{"formula": "Ir(CO)₄⁺ + H + 2e⁻ channel in electron ionization of gaseous IrH(CO)₄", "xc": "r2SCAN-D4//ωB97X-D3(BJ)", "remark": "not checked against measurements", "thermochemical threshold energy at 0 K [eV]": 10.23}
{"formula": "atomic H on beta-Si₃N₄(0001) with 6.0 OH/nm² and 6.0 NH/nm²", "case": "at an adsorbate coverage of 0.67 per square nanometre", "xc": "r2SCAN+rVV10", "remark": "the surface is metastable, as it has a lower form", "net Bader charge on the adsorbate [e]": 0.01, "vacuum level shift on adsorption [eV]": -0.01, "magnitude of the adsorbate's Hirshfeld spin moment [μB]": 0.81}
{"formula": "O-site Cl in amorphous In-Zn mixed oxide ([In]:[Zn] = 1:5)", "case": "at an O position whose bonds to Zn were 1.96, 1.99, 2.01 and 2.09 Å long before the defect was created", "xc": "DD-PBE0", "remark": "a learned potential made the glass; not checked against measurements; one site in one model; the ion has left its site, so it's more like an interstitial near a neutral vacancy; includes a lasting rearrangement of the glass", "transition level below conduction band (+1/-1) [eV]": -0.73}
{"formula": "pristine W(110)", "case": "ordered monolayer of the carboxylic acid C13H26O2 (R-COOH → RCOO* + ½ H2, R = dodecyl)", "xc": "BEEF-vdW on rev-vdW-DF2 geometries", "remark": "not checked against measurements; a small difference, which magnifies errors", "reaction energy per added molecule (on going from 4.04 to 4.72 per nm², negative if favourable) [eV]": -3.1}
{"formula": "iridium", "sg": "Fm3̄m", "case": "free-standing (111) slab, 1.11 nm thick,, 5 atomic layers thick, top surface covered by an ordered oxygen overlayer at 7.8 atoms nm⁻², T = 300 K, current ∥ [12̄1]", "xc": "DFT-r2SCAN", "remark": "not checked against measurements; for the clean film: its moments are unsure", "ratio to the clean film's ballistic conductance (along the same crystal direction)": 0.877}
{"formula": "Hf(NEtMe)4 adsorbed on fluorinated wurtzite ZnO(10-10), with 11.9 F per nm²", "case": "coverage 0.50 per nm², intact", "xc": "r2SCAN+rVV10", "remark": "the surface is metastable, as it has a lower form; a bond of the surface opens", "shortest bond from adsorbate Hf to surface F [Å]": 2.15, "shortest bond from adsorbate N to surface Zn [Å]": 1.95, "largest change in Hf-N bond length on adsorption [Å]": 0.272, "largest change in C-N bond length on adsorption [Å]": 0.036, "largest change in C-H bond length on adsorption [Å]": -0.010}
{"formula": "CH₃CH(CH₃)CH(CH₃)CH₃ adsorbate on Ru(101̄1)", "xc": "RPBE//rev-vdW-DF2", "remark": "the same calculation in rev-vdW-DF2 missed its lab check", "adsorption energy (negative if bound) [eV]": 0.33, "formation energy (against CH4(g) and H2(g)) [eV]": 4.40}
{"formula": "Al substituting for Si at the (101) twin boundary in MnP-type NiSi", "case": "one solute atom per 1.01 nm²", "xc": "DFT-PBEsol", "remark": "not checked against measurements; the fracture surfaces are metastable", "Rice-Wang change in the work of separation per solute atom (negative if embrittling) (solute at its most stable site on either fracture surface) [eV]": 0.09}
{"formula": "amorphous InGaZnO_x (In/Ga/Zn molar ratio 2/1/1)", "case": "Ga atom (bonded to 4 O; 3.21 Å from the defect) at interstitial H (charge +1; as a hydroxyl; nearest metals In at 2.6 Å, In at 2.7 Å, In at 2.7 Å, Zn at 2.8 Å and Ga at 3.2 Å)", "xc": "DFT-r2SCAN", "remark": "such values missed their lab check; a learned potential made the glass; the sign means little, as η is near 1", "quadrupole coupling C_Q of ⁷¹Ga [MHz]": 16.1, "field-gradient asymmetry η": 0.93}
{"formula": "diamond cubic silicon", "sg": "Fd3̄m", "case": "substitutional zinc dopant (Zn_Si), RTA at 300 K, 1×10^20 uncharged defects per cm³, each with 2 unpaired electrons", "xc": "HSE06 (partly with r2SCAN force constants) + T-matrix and Boltzmann transport", "remark": "the same calculation in r2SCAN missed its lab check; leaves out scattering by the defect's spin or reorientation; rough, as its electronic state depends on the k-points", "phonon frequency (below which 50% of the heat is carried) [THz]": 1.4, "phonon mean free path (below which 50% of the heat is carried) [nm]": 1700}
{"formula": "titanium-doped ZrO₂ in the polar Pca2_1 phase, Ti on 6.25% of cation sites", "case": "(001) thin film, 0% epitaxial strain, one Zr₃₀Ti₂O₆₄ SQS supercell, lowest unconstrained path found for ferroelectric switching of 32 f.u.", "xc": "r2SCAN+rVV10", "volume per cation site (at the transition state) [Å³]": 33.76, "calculated band gap (at the transition state) [eV]": 3.71}
{"formula": "cubic zirconium nitride", "case": "phosphorus–vacancy pair moving on the nitrogen sublattice, path: the lowest for long-range travel", "xc": "RPBE", "remark": "not checked against measurements", "lowest principal value of the saddle's elastic dipole less the ground state's orientation average (positive if it expands the crystal) [eV]": -12.2, "middle principal value of the saddle's elastic dipole less the ground state's orientation average (positive if it expands the crystal) [eV]": 2.1, "highest principal value of the saddle's elastic dipole less the ground state's orientation average (positive if it expands the crystal) [eV]": 29.3}